AgRhS2 (space group R3m), reaction: release_S | the RPA on a reaction (on r²SCAN's orbitals) | energy required to release solid sulfur (RPA) 0.19 eV per S atom
chalcopyrite CuGaS2 (space group I-42d) | the RPA on a reaction (on r²SCAN's orbitals) | energy required to release solid sulfur (RPA) 1.30 eV per S atom
YPS4 (space group P-1) | the RPA on a reaction (on r²SCAN's orbitals) | energy required to release solid sulfur (RPA) 0.49 eV per S atom
LiCu2PS4 (space group I-42m) | the RPA on a reaction (on r²SCAN's orbitals) | energy required to release solid sulfur (RPA) 0.71 eV per S atom
In1 S3 Si1 (space group P1), reaction: release_S | the RPA on a reaction (on r²SCAN's orbitals) | energy required to release solid sulfur (RPA) 1.17 eV per S atom
Hf1 S3 Tl2 (space group P21/m) | the RPA on a reaction (on r²SCAN's orbitals) | energy required to release solid sulfur (RPA) 1.71 eV per S atom
Cs1 Pt2 S3 (space group R-3m) | the RPA on a reaction (on r²SCAN's orbitals) | energy required to release solid sulfur (RPA) 1.10 eV per S atom